Task: estimate the PET-OMAD-S (machine-learned potential) result for the (1 0 0) facet of gold silver antimonide (Au<sub>4</sub>Ag<sub>7</sub>Sb) (space group C2/m, No. 12) (13.0 Å film).
Answer: surface energy 1.15 J/m2

Task: estimate the GGA-PBEsol result for the (0 1 0) facet of double perovskite Ca<sub>2</sub>O<sub>6</sub>OsSc (8.4 Å film) (remark: not the ground state).
Answer: surface energy 1.51 J/m2

Task: estimate the MACE-MPA-0 (machine-learned potential) result for the (1 0 0) facet of strontium gold nitride (Sr<sub>4</sub>Au<sub>2</sub>N) (space group I4/mmm, No. 139) (12.6 Å film).
Answer: surface energy 0.35 J/m2

Q: What does r²SCAN give for the (1 0 0) facet of La-Ni-In compound LaNi<sub>9</sub>In<sub>2</sub> (space group P4/mbm, No. 127) (8.2 Å film)?
A: The surface energy is 1.80 J/m2.

Q: What does HSE06 give for the (10-11) facet of manganese germanide (Mn<sub>3</sub>Ge) (space group P6<sub>3</sub>/mmc, No. 194) (12.0 Å film) (remark: doubtful: it includes the strain energy of another functional's geometry)?
A: The surface energy is 1.11 J/m2.

Task: estimate the PET-OMAD-S (machine-learned potential) result for the (1 1 0) facet of scandium bismuth telluride (Sc<sub>3</sub>BiTe<sub>2</sub>) (space group I4/mmm, No. 139) (5.8 Å film).
Answer: surface energy 0.37 J/m2

Task: estimate the BEEF-vdW result for the (1 1 0) facet of potassium plutonium chloride (K<sub>2</sub>PuCl<sub>6</sub>) (space group C2/m, No. 12) (11.7 Å film) (remark: doubtful: it includes the strain energy of another functional's geometry).
Answer: surface energy 0.12 J/m2

Task: estimate the r²SCAN result for the (10-10) facet of Cu-Zn-Al compound Cu<sub>4</sub>Zn<sub>3</sub>Al<sub>2</sub> (space group P-3m1, No. 164) (7.2 Å film) (remark: doubtful: the cells may differ in a second way, such as a distortion that only some of them made, so their differences needn't come from the stated change).
Answer: surface energy 1.20 J/m2

Q: What does MACE-MPA-0 (machine-learned potential) give for the (10-10) facet of Mg-Y-Ir-Pt compound Mg<sub>3</sub>Y<sub>3</sub>IrPt<sub>2</sub> (space group P-62m, No. 189) (18.9 Å film)?
A: The surface energy is 1.05 J/m2.

Q: What does GGA-PBEsol give for the (10-10) facet of Cr-Ir compound CrIr<sub>5</sub> (space group P-62m, No. 189) (4.1 Å film)?
A: The surface energy is 3.56 J/m2.

Q: What does HSEsol give for the (11-20) facet of hexagonal Si<sub>2</sub>Ta (7.9 Å film) (remark: doubtful: it includes the strain energy of another functional's geometry)?
A: The surface energy is 2.64 J/m2.

Task: estimate the HISS result for the (100) surface of Pt4Cu3 (space group I4/mmm) (4.1 Å film) (remark: doubtful: it includes the strain energy of another functional's geometry).
Answer: surface energy 1.94 J/m2

Q: What does r²SCAN give for the (10-10) surface of NbCr2 (space group P63/mmc) (12.6 Å film)?
A: The surface energy is 3.11 J/m2.

Q: What does GGA-PBEsol give for the (1 1 0) facet of W-Ni-Cu compound WNi<sub>2</sub>Cu (space group P4/mmm, No. 123) (3.8 Å film)?
A: The surface energy is 2.65 J/m2.

Task: estimate the LDA result for the (1 0 0) facet of Zr-Au-Al compound ZrAuAl<sub>2</sub> (space group Cmcm, No. 63) (10.2 Å film) (remark: doubtful: it includes the strain energy of another functional's geometry).
Answer: surface energy 1.86 J/m2

Task: estimate the LDA result for the (0 1 0) facet of In-Ga-Al compound InGa<sub>4</sub>Al (space group C2/m, No. 12) (9.6 Å film) (remark: doubtful: it includes the strain energy of another functional's geometry).
Answer: surface energy 0.65 J/m2

Q: What does HSE03 give for the (100) surface of ScNi2P2 (space group I4/mmm) (7.4 Å film) (remark: doubtful: it includes the strain energy of another functional's geometry)?
A: The surface energy is 1.66 J/m2.

Task: estimate the MACE-MPA-0 (machine-learned potential) result for the (1 1 1) facet of fcc Pd (8.9 Å film).
Answer: surface energy 1.35 J/m2
Experiment gives Pd (fcc, Fm-3m) a mean surface energy of 2.1 J/m².

Q: What does PET-OMat-S (machine-learned potential) give for the (0 0 1) facet of yttrium copper phosphide (YCu<sub>4</sub>P<sub>2</sub>) (space group P4<sub>2</sub>/mnm, No. 136) (7.5 Å film)?
A: The surface energy is 1.16 J/m2.

Task: estimate the GGA-PBEsol result for the (11-20) facet of Pt-Ag-Cu compound PtAg<sub>2</sub>Cu<sub>4</sub> (space group R3m, No. 160) (6.8 Å film).
Answer: surface energy 1.60 J/m2

Q: What does r2SCAN+SOC give for the (10-10) facet of Y-Ga-Al compound Y<sub>6</sub>Ga<sub>2</sub>Al (space group P-62m, No. 189) (20.2 Å film)?
A: The surface energy is 1.00 J/m2.

Q: What does r²SCAN give for the (1 0 1) facet of Cr-Al compound Cr<sub>5</sub>Al (space group P4/mmm, No. 123) (8.2 Å film) (remark: doubtful)?
A: The surface energy is 2.40 J/m2.

Task: estimate the r²SCAN result for the (100) surface of In4GaNAs4 (space group I-4) (18.2 Å film).
Answer: surface energy 0.96 J/m2

Task: estimate the r2SCAN+D3(BJ)+SOC result for the (110) surface of Hf2NbAg (space group P4/mmm) (7.1 Å film) (remark: doubtful: it includes the strain energy of another functional's geometry).
Answer: surface energy 2.26 J/m2